{"compound": "MoNiAg2Al6", "space_group": "Amm2, #38", "system": "P = 6 GPa", "method": "HISS", "calculated band-gap energy [eV]": 0.00}
{"compound": "hexagonal close-packed Ru", "experimental value": "band gap 0 eV (hexagonal, a metal, no gap)", "method": "HSEsol", "calculated band-gap energy [eV]": 0.00}
{"compound": "RhPt8", "space_group": "I4/mmm, #139", "system": "[001] axis strained uniaxially by -0.75%", "method": "r²SCAN+SOC", "calculated band-gap energy [eV]": 0.00}
{"compound": "MgPt4PdSb", "space_group": "P4/mmm, #123", "method": "WC", "calculated band-gap energy [eV]": 0.00}
{"compound": "ZrTiV3Ni", "space_group": "R3m", "system": "on the lattice of ZrTiV3Ir", "method": "HSE03", "calculated band-gap energy [eV]": 0.00}
{"compound": "BaSrNH", "space_group": "Cm, #8", "system": "biaxially strained by -2% in the (010) plane", "method": "HSE06@PBE", "calculated band-gap energy [eV]": 2.87}
{"compound": "In4NAs3", "space_group": "P3m1, #156", "system": "under uniaxial strain of +3% in the [0001] direction, other dimensions fixed", "method": "DFT-HSE06", "calculated band-gap energy [eV]": 0.00}
{"compound": "Ga3Al5N7Sb", "space_group": "P3m1", "method": "DFT-PBEsol", "calculated band-gap energy [eV]": 0.00}